Relaxed structures from a DFT study of these cases:
- MoCl5 adsorbed on a full inhibitor layer of phenylphosphonic acid (bound by PhPO3H2 → PC6H6O3* + ½ H2; 2.0 per nm²) on bare W(110)
- the reaction [C6H5O3P]H* + MoCl5 → [C6H5O3P]MoCl4* + HCl at a full inhibitor layer of phenylphosphonic acid (bound by PhPO3H2 → PC6H6O3* + ½ H2; 2.0 per nm²) on bare W(110)
- the reaction MoCl5 → MoCl4* + Cl* at a full inhibitor layer of phenylphosphonic acid (bound by PhPO3H2 → PC6H6O3* + ½ H2; 2.0 per nm²) on bare W(110)
- MoCl5 adsorbed on a full inhibitor layer of phenylphosphonic acid (bound by PhPO3H2 → PC6H6O3* + ½ H2; 2.0 per nm²), less one molecule per cell, on bare W(110)
- the reaction MoCl5 → MoCl4* + Cl* at a full inhibitor layer of phenylphosphonic acid (bound by PhPO3H2 → PC6H6O3* + ½ H2; 2.0 per nm²), less one molecule per cell, on bare W(110)

They can include metastable forms and reference structures, such as a clean host or a free molecule. Learned potentials proposed many of the starting structures, and made any amorphous part.

A slab (C18Cl5H18MoO9P3W84, net moment 2 μB), relaxed in r2SCAN+rVV10 with the first 42 atoms held:
138
Lattice="12.9382 0 0 -5.9863 11.47 0 0 0 27.5" pbc="T T F"
W 3.862 0.273 6
W 11.586 0.819 6
W 6.373 1.365 6
W 1.159 1.912 6
W 8.883 2.458 6
W 3.669 3.004 6
W -1.545 3.55 6
W 6.179 4.096 6
W 0.965 4.643 6
W 8.69 5.189 6
W 3.476 5.735 6
W -1.738 6.281 6
W 5.986 6.827 6
W 0.772 7.374 6
W 8.497 7.92 6
W 3.283 8.466 6
W -1.931 9.012 6
W 5.793 9.558 6
W 0.579 10.104 6
W -4.635 10.651 6
W 3.09 11.197 6
W 0 0 8.235
W 7.724 0.546 8.235
W 2.51 1.092 8.235
W 10.235 1.639 8.235
W 5.021 2.185 8.235
W -0.193 2.731 8.235
W 7.531 3.277 8.235
W 2.317 3.823 8.235
W 10.042 4.37 8.235
W 4.828 4.916 8.235
W -0.386 5.462 8.235
W 7.338 6.008 8.235
W 2.124 6.554 8.235
W -3.09 7.101 8.235
W 4.635 7.647 8.235
W -0.579 8.193 8.235
W 7.145 8.739 8.235
W 1.931 9.285 8.235
W -3.283 9.832 8.235
W 4.441 10.378 8.235
W -0.772 10.924 8.235
W 3.851 0.261 10.444
W 8.867 2.452 10.44
W 8.512 7.906 10.442
W 11.592 0.823 10.475
W 6.345 1.37 10.473
W 1.149 1.91 10.499
W 3.669 2.991 10.473
W -1.567 3.534 10.462
W 6.175 4.108 10.454
W 0.947 4.641 10.466
W 8.682 5.186 10.486
W 3.48 5.738 10.458
W -1.737 6.267 10.457
W 5.988 6.825 10.494
W 0.781 7.389 10.463
W 3.294 8.451 10.484
W -1.912 9.011 10.475
W 5.799 9.569 10.473
W 0.591 10.121 10.47
W -4.621 10.661 10.483
W 3.087 11.19 10.454
W 4.972 2.146 12.567
W 10.057 4.344 12.601
W -0.384 5.422 12.589
W -0.537 8.171 12.555
W 7.201 8.734 12.636
W -3.229 9.822 12.638
W 4.422 10.356 12.601
W 12.883 0.007 12.709
W 7.682 0.545 12.666
W 10.181 1.636 12.698
W 7.517 3.286 12.706
W 2.308 3.81 12.67
W 4.821 4.945 12.727
W 7.353 6.005 12.687
W 2.14 6.56 12.713
W -3.037 7.047 12.747
W 4.616 7.67 12.671
W 1.879 9.265 12.74
W 2.462 1.065 12.76
W -0.226 2.704 12.756
W -0.781 10.895 12.761
O 4.771 9.367 14.538
C 9.264 3.088 14.618
C 7.078 1.923 14.741
C 1.605 5.181 14.704
C 3.765 6.379 14.716
C 7.27 7.363 14.733
C -4.22 9.402 14.73
C 7.749 0.625 14.836
C 9.209 0.635 14.808
O 2.198 1.221 14.801
O -0.004 2.624 14.793
C 2.296 3.887 14.827
C 3.759 3.908 14.768
C 8.479 6.546 14.771
C -3.041 8.574 14.8
C 7.392 8.803 14.823
O 1.72 9.44 14.791
O -0.534 10.716 14.8
O 6.527 11.261 14.782
C 9.969 1.838 14.884
C 7.81 3.161 14.858
H 9.836 3.982 14.925
C 4.51 5.128 14.899
C 2.319 6.416 14.886
C -3.155 7.149 14.943
H 0.55 5.175 15.006
H 6.044 1.922 15.087
H 4.232 2.987 15.105
H 4.251 7.274 15.107
H -4.133 10.427 15.085
H 8.381 5.559 15.202
H 6.377 6.932 15.167
H -2.13 9.03 15.171
P 6.071 9.87 15.239
H 3.69 11.192 15.153
P 1.432 2.45 15.335
P 0.915 10.641 15.336
H 10.938 1.838 15.367
H 1.863 7.247 15.408
H 7.403 3.93 15.503
H 5.393 5.122 15.529
H -2.406 6.629 15.522
O 5.668 9.886 16.744
O 1.371 2.387 16.891
O 0.885 10.558 16.89
Cl 3.752 0.097 17.25
H 1.238 1.512 17.329
H 0.206 9.96 17.297
H 6.354 10.25 17.365
Cl 8.5 8.117 17.895
Cl -1.168 8.585 18.061
Mo -3.141 9.894 18.478
Cl -5.201 11.252 18.518
Cl -2.812 10.101 20.671

A slab (C18H18O9P3W84), relaxed in r2SCAN+rVV10 with the first 42 atoms held:
132
Lattice="12.9382 0 0 -5.9863 11.47 0 0 0 25" pbc="T T F"
W 3.862 0.273 6
W 11.586 0.819 6
W 6.373 1.365 6
W 1.159 1.912 6
W 8.883 2.458 6
W 3.669 3.004 6
W -1.545 3.55 6
W 6.179 4.096 6
W 0.965 4.643 6
W 8.69 5.189 6
W 3.476 5.735 6
W -1.738 6.281 6
W 5.986 6.827 6
W 0.772 7.374 6
W 8.497 7.92 6
W 3.283 8.466 6
W -1.931 9.012 6
W 5.793 9.558 6
W 0.579 10.104 6
W -4.635 10.651 6
W 3.09 11.197 6
W 0 0 8.235
W 7.724 0.546 8.235
W 2.51 1.092 8.235
W 10.235 1.639 8.235
W 5.021 2.185 8.235
W -0.193 2.731 8.235
W 7.531 3.277 8.235
W 2.317 3.823 8.235
W 10.042 4.37 8.235
W 4.828 4.916 8.235
W -0.386 5.462 8.235
W 7.338 6.008 8.235
W 2.124 6.554 8.235
W -3.09 7.101 8.235
W 4.635 7.647 8.235
W -0.579 8.193 8.235
W 7.145 8.739 8.235
W 1.931 9.285 8.235
W -3.283 9.832 8.235
W 4.441 10.378 8.235
W -0.772 10.924 8.235
W 8.872 2.448 10.445
W 6.178 4.106 10.449
W 3.476 5.731 10.444
W 8.509 7.909 10.444
W 3.851 0.256 10.453
W 11.586 0.818 10.482
W 6.349 1.37 10.475
W 1.151 1.911 10.498
W 3.67 2.99 10.472
W -1.565 3.532 10.464
W 0.948 4.642 10.467
W 8.682 5.188 10.486
W -1.737 6.268 10.46
W 5.991 6.824 10.473
W 0.779 7.391 10.462
W 3.289 8.458 10.476
W -1.913 9.011 10.477
W 5.798 9.573 10.469
W 0.593 10.122 10.476
W -4.622 10.657 10.482
W 3.093 11.185 10.471
W 4.985 2.148 12.57
W 10.052 4.352 12.601
W -0.392 5.431 12.589
W 4.623 7.633 12.593
W -0.54 8.176 12.555
W 7.159 8.745 12.649
W 12.904 0.023 12.691
W 7.685 0.547 12.676
W 10.188 1.636 12.705
W 7.519 3.298 12.701
W 2.312 3.812 12.675
W 4.828 4.924 12.707
W 7.347 6.028 12.686
W 2.131 6.559 12.704
W 1.894 9.272 12.75
W -3.242 9.813 12.657
W 4.445 10.308 12.67
W 2.482 1.073 12.755
W -0.221 2.713 12.752
W -3.049 7.051 12.758
W -0.786 10.894 12.757
C 9.21 3.146 14.613
C 3.778 6.425 14.647
C 7.03 1.963 14.71
C 1.63 5.206 14.699
C 7.711 0.672 14.844
C 9.17 0.693 14.816
O 2.291 1.252 14.836
O 0.019 2.672 14.825
C 2.332 3.918 14.836
C 3.795 3.953 14.757
C 8.397 6.584 14.777
C 7.227 7.456 14.757
C 7.414 8.893 14.833
C -4.156 9.429 14.767
O 1.722 9.471 14.835
O 4.78 9.697 14.801
O -0.576 10.769 14.849
O 6.716 11.408 14.791
C 9.929 1.901 14.88
C 7.757 3.205 14.853
H 9.77 4.051 14.911
C 4.538 5.183 14.868
C 2.335 6.452 14.867
C -3.027 8.547 14.855
H 5.99 1.957 15.041
H 0.575 5.194 14.998
C -3.205 7.126 14.955
H 4.268 7.349 14.98
H 4.277 3.042 15.106
H -4.02 10.451 15.117
H 8.255 5.596 15.198
H 6.317 7.06 15.187
H -2.089 8.965 15.203
H 3.661 11.258 15.161
P 1.472 2.466 15.288
P 6.183 10.061 15.276
P 0.885 10.676 15.302
H 10.89 1.909 15.38
H 1.88 7.284 15.388
H 7.33 3.976 15.482
H 5.414 5.2 15.509
H -2.469 6.544 15.49
O 1.377 2.234 16.874
O 6.011 10.161 16.866
O 0.743 10.501 16.889
H 0.66 2.749 17.258
H 1.569 10.198 17.284
H 6.809 10.505 17.286

A slab (C18Cl5H18MoO9P3W84, net moment 2.6 μB), relaxed in r2SCAN+rVV10 with the first 42 atoms held:
138
Lattice="12.9382 0 0 -5.9863 11.47 0 0 0 27.5" pbc="T T F"
W 3.862 0.273 6
W 11.586 0.819 6
W 6.373 1.365 6
W 1.159 1.912 6
W 8.883 2.458 6
W 3.669 3.004 6
W -1.545 3.55 6
W 6.179 4.096 6
W 0.965 4.643 6
W 8.69 5.189 6
W 3.476 5.735 6
W -1.738 6.281 6
W 5.986 6.827 6
W 0.772 7.374 6
W 8.497 7.92 6
W 3.283 8.466 6
W -1.931 9.012 6
W 5.793 9.558 6
W 0.579 10.104 6
W -4.635 10.651 6
W 3.09 11.197 6
W 0 0 8.235
W 7.724 0.546 8.235
W 2.51 1.092 8.235
W 10.235 1.639 8.235
W 5.021 2.185 8.235
W -0.193 2.731 8.235
W 7.531 3.277 8.235
W 2.317 3.823 8.235
W 10.042 4.37 8.235
W 4.828 4.916 8.235
W -0.386 5.462 8.235
W 7.338 6.008 8.235
W 2.124 6.554 8.235
W -3.09 7.101 8.235
W 4.635 7.647 8.235
W -0.579 8.193 8.235
W 7.145 8.739 8.235
W 1.931 9.285 8.235
W -3.283 9.832 8.235
W 4.441 10.378 8.235
W -0.772 10.924 8.235
W 3.854 0.263 10.435
W 6.182 4.106 10.45
W 8.507 7.909 10.438
W 3.087 11.185 10.441
W 11.593 0.825 10.481
W 6.353 1.373 10.466
W 1.147 1.912 10.507
W 8.88 2.453 10.454
W 3.674 2.992 10.463
W -1.566 3.54 10.494
W 0.949 4.637 10.477
W 8.68 5.186 10.488
W 3.467 5.735 10.461
W -1.744 6.263 10.475
W 5.986 6.83 10.481
W 0.781 7.377 10.473
W 3.289 8.447 10.474
W -1.911 9.01 10.467
W 5.798 9.573 10.466
W 0.589 10.117 10.463
W -4.627 10.662 10.476
W 7.688 0.539 12.649
W 4.999 2.137 12.56
W -0.375 5.491 12.607
W 4.613 7.64 12.626
W -0.555 8.158 12.577
W 7.17 8.745 12.637
W -3.249 9.839 12.622
W 4.419 10.34 12.606
W 12.879 0.011 12.721
W 2.503 1.049 12.737
W 10.175 1.605 12.685
W 7.541 3.298 12.726
W 2.344 3.796 12.666
W 10.007 4.329 12.684
W 4.855 4.942 12.706
W 7.351 6.022 12.678
W 2.122 6.526 12.74
W -3.084 7.114 12.717
W 1.885 9.266 12.708
W -0.786 10.875 12.726
W -0.187 2.649 12.798
Cl -1.461 4.725 14.649
C 3.89 6.344 14.636
O 4.69 9.479 14.582
C 6.887 1.839 14.661
C 3.909 3.865 14.72
C 1.746 5.081 14.722
C 7.23 7.399 14.729
O 1.721 9.432 14.742
C -4.308 9.462 14.714
C 7.657 0.605 14.807
C 9.113 0.708 14.793
O 2.403 1.149 14.786
O 0.181 2.473 14.812
C 8.947 3.165 14.803
C 2.454 3.811 14.824
C 4.641 5.102 14.848
C 8.457 6.605 14.763
H 1.889 7.278 14.828
C -3.115 8.664 14.787
C 7.32 8.837 14.825
O -0.57 10.678 14.762
O 6.522 11.293 14.796
H 5.836 1.729 14.935
C 9.783 1.966 14.889
C 7.512 3.104 14.911
C -3.197 7.245 14.927
C 2.458 6.337 15.029
H 4.392 7.239 15.018
H 4.408 2.968 15.079
H 0.721 5.054 15.056
H -4.239 10.489 15.056
H 3.644 11.296 15.147
H 8.376 5.62 15.205
H 6.349 6.942 15.161
H -2.208 9.134 15.153
H 9.365 4.04 15.274
P 6.014 9.928 15.258
P 0.879 10.6 15.303
H 10.721 2.018 15.434
P 1.618 2.347 15.353
H 6.975 3.868 15.457
H 5.493 5.12 15.515
H -2.417 6.751 15.487
Cl -0.087 7.628 16.578
O 5.747 9.998 16.794
O 1.605 2.117 16.89
O 0.828 10.522 16.856
H 4.972 9.472 17.103
Mo 1.991 6.423 17.182
H 0.614 9.61 17.16
H 1.288 2.907 17.403
Cl 3.175 8.442 17.607
Cl 0.484 4.706 17.918
Cl 3.814 5.129 17.892

A slab (C18Cl5H18MoO9P3W84, net moment 2.3 μB), relaxed in r2SCAN+rVV10 with the first 42 atoms held:
138
Lattice="12.9382 0 0 -5.9863 11.47 0 0 0 27.5" pbc="T T F"
W 3.862 0.273 6
W 11.586 0.819 6
W 6.373 1.365 6
W 1.159 1.912 6
W 8.883 2.458 6
W 3.669 3.004 6
W -1.545 3.55 6
W 6.179 4.096 6
W 0.965 4.643 6
W 8.69 5.189 6
W 3.476 5.735 6
W -1.738 6.281 6
W 5.986 6.827 6
W 0.772 7.374 6
W 8.497 7.92 6
W 3.283 8.466 6
W -1.931 9.012 6
W 5.793 9.558 6
W 0.579 10.104 6
W -4.635 10.651 6
W 3.09 11.197 6
W 0 0 8.235
W 7.724 0.546 8.235
W 2.51 1.092 8.235
W 10.235 1.639 8.235
W 5.021 2.185 8.235
W -0.193 2.731 8.235
W 7.531 3.277 8.235
W 2.317 3.823 8.235
W 10.042 4.37 8.235
W 4.828 4.916 8.235
W -0.386 5.462 8.235
W 7.338 6.008 8.235
W 2.124 6.554 8.235
W -3.09 7.101 8.235
W 4.635 7.647 8.235
W -0.579 8.193 8.235
W 7.145 8.739 8.235
W 1.931 9.285 8.235
W -3.283 9.832 8.235
W 4.441 10.378 8.235
W -0.772 10.924 8.235
W 3.856 0.26 10.439
W 8.872 2.449 10.443
W 6.175 4.106 10.448
W 3.475 5.734 10.446
W 8.51 7.908 10.444
W 11.586 0.82 10.484
W 6.349 1.37 10.472
W 1.147 1.912 10.497
W 3.668 2.988 10.47
W -1.57 3.534 10.463
W 0.944 4.641 10.469
W 8.68 5.188 10.487
W -1.738 6.268 10.46
W 5.991 6.825 10.48
W 0.779 7.39 10.464
W 3.291 8.457 10.481
W -1.912 9.009 10.473
W 5.8 9.572 10.472
W 0.597 10.119 10.472
W -4.62 10.659 10.479
W 3.093 11.184 10.468
W 4.981 2.146 12.57
W 10.051 4.354 12.604
W -0.393 5.425 12.592
W 4.621 7.636 12.608
W -0.541 8.175 12.553
W -3.234 9.82 12.627
W 12.894 0.018 12.698
W 7.682 0.545 12.669
W 10.179 1.637 12.708
W 7.52 3.298 12.695
W 2.311 3.814 12.667
W 4.823 4.927 12.71
W 7.341 6.018 12.687
W 2.132 6.553 12.71
W 7.177 8.746 12.656
W 4.444 10.312 12.671
W -0.783 10.894 12.742
W 2.481 1.071 12.76
W -0.225 2.713 12.78
W -3.053 7.047 12.758
W 1.892 9.27 12.763
C 9.208 3.126 14.616
O 2.256 1.238 14.746
C 7.017 1.956 14.695
C 1.625 5.176 14.72
C 3.766 6.406 14.653
C -4.207 9.413 14.718
O 4.77 9.682 14.747
C 7.691 0.662 14.834
C 9.147 0.679 14.847
O 0.042 2.638 14.782
C 7.753 3.192 14.843
C 2.327 3.891 14.824
C 3.785 3.933 14.774
C 8.393 6.578 14.78
C 7.211 7.438 14.762
C -3.055 8.55 14.816
C 7.379 8.872 14.84
O 1.692 9.472 14.831
O -0.585 10.747 14.778
O 6.691 11.378 14.758
C 9.915 1.878 14.893
H 9.772 4.026 14.923
C 4.524 5.162 14.874
C 2.323 6.425 14.875
H 5.98 1.96 15.035
H 0.573 5.158 15.027
C -3.218 7.133 14.96
H 4.249 7.326 15.004
H 4.266 3.029 15.142
H -4.078 10.439 15.061
H 8.262 5.589 15.201
H 6.306 7.029 15.188
H -2.135 8.991 15.184
H 3.628 11.242 15.2
P 6.151 10.051 15.307
P 0.857 10.667 15.326
H 10.877 1.884 15.392
P 1.472 2.433 15.371
H 1.872 7.25 15.411
H 7.328 3.955 15.485
H 5.392 5.177 15.523
H -2.482 6.574 15.52
O 1.374 2.247 16.865
O 5.951 10.159 16.854
O 0.746 10.47 16.88
Cl 4.547 1.348 17.139
H 6.765 10.46 17.33
H 0.07 11.059 17.276
Cl -4.23 10.896 17.972
Mo 2.591 1.635 18.443
Cl 2.989 3.952 18.749
H 1.04 3.402 19.809
Cl 0.46 2.228 19.871
Cl 3.666 0.951 20.346

A slab (C18Cl4H17MoO9P3W84, net moment 2 μB), relaxed in r2SCAN+rVV10 with the first 42 atoms held:
136
Lattice="12.9382 0 0 -5.9863 11.47 0 0 0 27.5" pbc="T T F"
W 3.862 0.273 6
W 11.586 0.819 6
W 6.373 1.365 6
W 1.159 1.912 6
W 8.883 2.458 6
W 3.669 3.004 6
W -1.545 3.55 6
W 6.179 4.096 6
W 0.965 4.643 6
W 8.69 5.189 6
W 3.476 5.735 6
W -1.738 6.281 6
W 5.986 6.827 6
W 0.772 7.374 6
W 8.497 7.92 6
W 3.283 8.466 6
W -1.931 9.012 6
W 5.793 9.558 6
W 0.579 10.104 6
W -4.635 10.651 6
W 3.09 11.197 6
W 0 0 8.235
W 7.724 0.546 8.235
W 2.51 1.092 8.235
W 10.235 1.639 8.235
W 5.021 2.185 8.235
W -0.193 2.731 8.235
W 7.531 3.277 8.235
W 2.317 3.823 8.235
W 10.042 4.37 8.235
W 4.828 4.916 8.235
W -0.386 5.462 8.235
W 7.338 6.008 8.235
W 2.124 6.554 8.235
W -3.09 7.101 8.235
W 4.635 7.647 8.235
W -0.579 8.193 8.235
W 7.145 8.739 8.235
W 1.931 9.285 8.235
W -3.283 9.832 8.235
W 4.441 10.378 8.235
W -0.772 10.924 8.235
W 3.855 0.26 10.444
W 8.871 2.447 10.445
W 6.176 4.105 10.448
W 3.475 5.733 10.445
W 8.51 7.908 10.445
W 11.584 0.818 10.482
W 6.349 1.37 10.475
W 1.148 1.911 10.494
W 3.669 2.989 10.469
W -1.57 3.534 10.463
W 0.945 4.643 10.466
W 8.68 5.187 10.488
W -1.739 6.267 10.46
W 5.992 6.824 10.478
W 0.778 7.391 10.462
W 3.293 8.458 10.479
W -1.912 9.01 10.475
W 5.8 9.572 10.474
W 0.596 10.121 10.473
W -4.619 10.657 10.479
W 3.093 11.183 10.472
W 4.981 2.147 12.571
W 10.046 4.354 12.605
W -0.394 5.43 12.59
W 4.624 7.634 12.601
W -0.54 8.176 12.553
W -3.233 9.821 12.632
W 12.902 0.02 12.695
W 7.682 0.546 12.676
W 10.177 1.634 12.708
W 7.517 3.295 12.702
W 2.309 3.813 12.664
W 4.822 4.924 12.71
W 7.339 6.019 12.687
W 2.132 6.556 12.705
W 7.176 8.745 12.657
W 4.451 10.307 12.685
W 2.481 1.076 12.756
W -0.228 2.713 12.754
W -3.054 7.045 12.758
W 1.898 9.27 12.755
W -0.782 10.894 12.751
C 9.2 3.132 14.621
C 7.017 1.95 14.714
C 1.615 5.198 14.714
C 3.764 6.411 14.651
C -4.19 9.407 14.715
C 7.696 0.658 14.847
C 9.152 0.683 14.847
O 2.273 1.267 14.782
O 0.006 2.655 14.783
C 2.31 3.91 14.821
C 3.771 3.941 14.764
C 8.385 6.577 14.78
C 7.21 7.447 14.767
C -3.045 8.535 14.819
C 7.391 8.879 14.839
O 1.714 9.466 14.809
O 4.792 9.724 14.784
O -0.576 10.751 14.808
O 6.729 11.394 14.753
C 9.913 1.886 14.892
C 7.746 3.189 14.855
H 9.759 4.034 14.928
C 4.518 5.166 14.87
C 2.323 6.44 14.872
H 5.977 1.95 15.048
H 0.564 5.188 15.024
C -3.221 7.121 14.96
H 4.253 7.332 14.995
H 4.252 3.035 15.127
H -4.054 10.431 15.06
H 8.247 5.589 15.201
H 6.302 7.045 15.196
H -2.123 8.968 15.189
H 3.64 11.25 15.2
P 1.441 2.462 15.317
P 6.185 10.075 15.319
P 0.876 10.65 15.323
H 10.874 1.897 15.393
H 1.875 7.269 15.403
H 7.316 3.957 15.487
H 5.375 5.177 15.535
H -2.49 6.554 15.519
O 1.302 2.25 16.842
O 6.04 10.196 16.872
O 0.803 10.39 16.874
H 6.88 10.479 17.314
H 0.094 10.893 17.315
Cl 4.823 1.232 17.725
Cl -4.023 10.933 17.859
Mo 2.644 1.787 18.173
Cl 3.274 4.058 18.171
Cl 1.987 1.776 20.305

A slab (C12Cl5H12MoO6P2W84, net moment 1 μB), relaxed in r2SCAN+rVV10 with the first 42 atoms held:
122
Lattice="12.9382 0 0 -5.9863 11.47 0 0 0 25" pbc="T T F"
W 3.862 0.273 6
W 11.586 0.819 6
W 6.373 1.365 6
W 1.159 1.912 6
W 8.883 2.458 6
W 3.669 3.004 6
W -1.545 3.55 6
W 6.179 4.096 6
W 0.965 4.643 6
W 8.69 5.189 6
W 3.476 5.735 6
W -1.738 6.281 6
W 5.986 6.827 6
W 0.772 7.374 6
W 8.497 7.92 6
W 3.283 8.466 6
W -1.931 9.012 6
W 5.793 9.558 6
W 0.579 10.104 6
W -4.635 10.651 6
W 3.09 11.197 6
W 0 0 8.235
W 7.724 0.546 8.235
W 2.51 1.092 8.235
W 10.235 1.639 8.235
W 5.021 2.185 8.235
W -0.193 2.731 8.235
W 7.531 3.277 8.235
W 2.317 3.823 8.235
W 10.042 4.37 8.235
W 4.828 4.916 8.235
W -0.386 5.462 8.235
W 7.338 6.008 8.235
W 2.124 6.554 8.235
W -3.09 7.101 8.235
W 4.635 7.647 8.235
W -0.579 8.193 8.235
W 7.145 8.739 8.235
W 1.931 9.285 8.235
W -3.283 9.832 8.235
W 4.441 10.378 8.235
W -0.772 10.924 8.235
W 3.471 5.73 10.444
W -1.716 6.263 10.447
W 8.472 7.942 10.443
W 3.852 0.249 10.468
W 11.607 0.833 10.464
W 6.361 1.365 10.474
W 1.171 1.926 10.485
W 8.895 2.458 10.466
W 3.679 2.987 10.471
W -1.554 3.542 10.478
W 6.183 4.099 10.451
W 0.965 4.64 10.46
W 8.677 5.163 10.466
W 5.984 6.817 10.473
W 0.772 7.391 10.484
W 3.273 8.447 10.463
W -1.931 9.018 10.489
W 5.781 9.568 10.455
W 0.579 10.097 10.508
W -4.625 10.666 10.493
W 3.095 11.179 10.458
W -3.114 7.072 12.534
W 5.012 2.142 12.568
W -0.4 5.434 12.586
W 7.296 6.022 12.65
W 4.612 7.676 12.599
W 4.433 10.364 12.583
W 6.939 11.453 12.585
W 7.739 0.565 12.664
W 10.23 1.643 12.674
W -0.177 2.672 12.739
W 7.536 3.334 12.726
W 2.334 3.823 12.673
W 10.014 4.346 12.738
W 4.824 4.936 12.691
W 2.123 6.55 12.706
W -0.581 8.175 12.734
W 7.114 8.73 12.651
W 2.496 1.084 12.765
W 1.924 9.286 12.768
W -3.292 9.839 12.762
W -0.778 10.878 12.757
C 3.877 6.452 14.595
C 6.908 1.914 14.659
C 7.74 0.717 14.819
C 9.196 0.886 14.766
O 2.326 1.298 14.828
O 0.081 2.621 14.822
C 8.887 3.354 14.832
C 3.865 3.985 14.776
Cl -1.678 5.215 14.751
C 1.73 5.272 14.838
Cl 7.447 7.359 14.811
O 1.831 9.546 14.822
O -0.487 10.856 14.799
H 5.857 1.755 14.918
C 9.788 2.196 14.87
C 7.463 3.203 14.921
C 2.4 3.975 14.855
C 4.612 5.209 14.855
C 2.45 6.5 14.887
H 4.421 7.37 14.89
Mo -2.822 7.646 14.938
H 9.779 0.046 15.142
H 4.346 3.078 15.134
H 0.713 5.287 15.201
Cl -3.421 9.908 15.237
P 1.536 2.525 15.312
H 9.226 4.253 15.327
Cl -0.513 7.989 15.258
P 0.965 10.728 15.304
H 10.722 2.302 15.41
H 6.877 3.96 15.42
H 2.03 7.36 15.389
H 5.513 5.262 15.451
O 1.498 2.438 16.898
O 0.892 10.639 16.886
Cl -3.302 6.716 17.093
H 1.323 1.553 17.238
H 0.292 9.95 17.201

A slab (C12Cl5H12MoO6P2W84, net moment 1 μB), relaxed in r2SCAN+rVV10 with the first 42 atoms held:
122
Lattice="12.9382 0 0 -5.9863 11.47 0 0 0 25" pbc="T T F"
W 3.862 0.273 6
W 11.586 0.819 6
W 6.373 1.365 6
W 1.159 1.912 6
W 8.883 2.458 6
W 3.669 3.004 6
W -1.545 3.55 6
W 6.179 4.096 6
W 0.965 4.643 6
W 8.69 5.189 6
W 3.476 5.735 6
W -1.738 6.281 6
W 5.986 6.827 6
W 0.772 7.374 6
W 8.497 7.92 6
W 3.283 8.466 6
W -1.931 9.012 6
W 5.793 9.558 6
W 0.579 10.104 6
W -4.635 10.651 6
W 3.09 11.197 6
W 0 0 8.235
W 7.724 0.546 8.235
W 2.51 1.092 8.235
W 10.235 1.639 8.235
W 5.021 2.185 8.235
W -0.193 2.731 8.235
W 7.531 3.277 8.235
W 2.317 3.823 8.235
W 10.042 4.37 8.235
W 4.828 4.916 8.235
W -0.386 5.462 8.235
W 7.338 6.008 8.235
W 2.124 6.554 8.235
W -3.09 7.101 8.235
W 4.635 7.647 8.235
W -0.579 8.193 8.235
W 7.145 8.739 8.235
W 1.931 9.285 8.235
W -3.283 9.832 8.235
W 4.441 10.378 8.235
W -0.772 10.924 8.235
W -1.723 6.261 10.441
W 3.849 0.254 10.461
W 11.599 0.829 10.456
W 6.356 1.368 10.472
W 1.162 1.922 10.483
W 8.873 2.456 10.451
W 3.681 2.99 10.473
W -1.565 3.532 10.457
W 6.192 4.116 10.47
W 0.953 4.642 10.465
W 8.682 5.189 10.492
W 3.486 5.729 10.454
W 5.998 6.827 10.505
W 0.778 7.389 10.46
W 8.492 7.92 10.474
W 3.277 8.44 10.46
W -1.925 9.018 10.488
W 5.777 9.554 10.453
W 0.581 10.106 10.485
W -4.638 10.654 10.489
W 3.096 11.181 10.46
W 12.913 0.016 12.569
W 4.999 2.145 12.561
W 10.044 4.354 12.623
W -0.409 5.396 12.564
W -3.066 7.071 12.65
W 4.617 7.657 12.631
W -0.574 8.191 12.604
W 4.383 10.351 12.564
W 7.708 0.511 12.667
W 10.232 1.636 12.693
W 7.545 3.261 12.722
W 2.308 3.804 12.668
W 4.825 4.919 12.717
W 2.133 6.542 12.689
W 7.086 8.778 12.73
W -3.314 9.838 12.725
W 2.484 1.094 12.752
W -0.213 2.701 12.751
W 7.379 6.051 12.794
W 1.898 9.243 12.754
W -0.769 10.89 12.755
C 9.304 3.033 14.623
C 3.782 6.406 14.628
C 9.312 0.562 14.703
C 1.609 5.241 14.729
C 7.846 0.546 14.826
O 2.273 1.297 14.814
C 7.157 1.828 14.768
O 0.005 2.591 14.822
C 2.287 3.944 14.832
C 3.744 3.942 14.784
Cl -1.546 7.251 14.776
O 1.719 9.378 14.818
O -0.482 10.794 14.815
C 10.047 1.791 14.852
C 7.859 3.063 14.874
C 4.498 5.149 14.874
C 2.34 6.468 14.861
Mo -4.14 7.982 14.893
H 9.838 3.945 14.951
H 4.329 7.307 14.959
H 3.827 11.111 15.024
H 6.122 1.807 15.107
H 4.216 3.024 15.128
H 0.566 5.245 15.051
Cl 6.696 9.165 15.141
Cl -3.144 10.095 15.129
Cl 7.459 6.044 15.242
P 1.458 2.495 15.313
P 0.955 10.616 15.314
H 10.988 1.811 15.382
H 1.903 7.315 15.372
H 7.448 3.831 15.507
H 5.381 5.161 15.493
O 1.414 2.38 16.895
O 0.872 10.516 16.894
H 1.447 1.471 17.218
H 0.059 10.102 17.211
Cl -3.745 7.798 17.271
